With rSCAN, we obtain for a free-standing 2D crystal of PtS<sub>2</sub> an ionisation energy of 6.68 eV. With DFT-r2SCAN, we obtain for Pt3TeS3Se2 [Cm] (remark: doubtful) an average DOS within approximately ±0.4 eV of the Fermi level of 0.189 states/eV per atom.